{"formula": "gas-phase ion-pair formation e⁻ + SnMeF2 → SnMeF⁺ + F⁻ + e⁻", "xc": "CCSD(T)//ωB97X-D3(BJ)", "remark": "not checked against measurements", "thermodynamic threshold (T = 0 K) [eV]": 8.94}
{"formula": "OH⁻ + MnO fragmentation channel in DEA to gaseous MnO(OH)", "xc": "B2GP-PLYP-D3(BJ)//ωB97X-D3(BJ)", "remark": "not checked against measurements", "thermodynamic threshold (T = 0 K) [eV]": 2.13}
{"formula": "gas-phase dissociative ionization e⁻ + AlMe2(OPh) → AlMe2⁺ + OPh + 2 e⁻", "xc": "r²SCAN-D4//ωB97X-D3(BJ)", "remark": "not checked against measurements", "thermodynamic threshold (T = 0 K) [eV]": 10.38}
{"formula": "dissociative electron attachment to gas-phase FeH yielding H⁻ and Fe", "xc": "r²SCAN-D4//ωB97X-D3(BJ)", "remark": "not checked against measurements", "thermodynamic threshold (T = 0 K) [eV]": 1.63}
{"formula": "gas-phase dissociative ionization e⁻ + Ru(CO)2(CNMe) → Ru(CO)2 + CNMe⁺ + 2 e⁻", "case": "CNMe: methyl isocyanide", "xc": "ωB97M-V//ωB97X-D3(BJ)", "remark": "not checked against measurements", "thermodynamic threshold (T = 0 K) [eV]": 13.20}
{"formula": "gas-phase dissociative electron attachment e⁻ + WOF4(OMe2) → WOF3(OMe2)⁻ (as loosely held pieces) + F", "xc": "ωB97M-V//ωB97X-D3(BJ)", "remark": "not checked against measurements; a ground state's spin is unsure", "thermodynamic threshold (T = 0 K) [eV]": 3.63}
{"formula": "gas-phase dissociative ionization e⁻ + BH3(thf) → BH2(thf)⁺ + H + 2 e⁻", "case": "thf: tetrahydrofuran", "xc": "PBE0-D3(BJ)//ωB97X-D3(BJ)", "remark": "not checked against measurements", "thermodynamic threshold (T = 0 K) [eV]": 8.91}
{"formula": "the gas-phase ion-pair formation e⁻ + StBu → tBu⁺ + S⁻ + e⁻", "case": "parent molecule: tert-butanethiyl radical", "xc": "ωB97M-V//ωB97X-D3(BJ)", "remark": "not checked against measurements", "thermodynamic threshold (T = 0 K) [eV]": 7.47}